First-principles data

Crystal; Symmetry; Method; Result
lanthanum scandium selenide (LaScSe2); R3m, No. 160; r²SCAN; "principal EFG component V_zz at the La site -4.07 ×10²¹ V/m²; EFG asymmetry parameter η at the La site 0.00; magnitude of C_Q(La) 20.3 MHz; La NQR frequency ν_NQR (highest line) 4.35 MHz; principal EFG component V_zz at the Sc site -0.72 ×10²¹ V/m²; EFG asymmetry parameter η at the Sc site 0.00"
cesium plutonium chloride (Cs3PuCl7); Cm, No. 8; r²SCAN+rVV10; m(Pu) 3.85 μ_B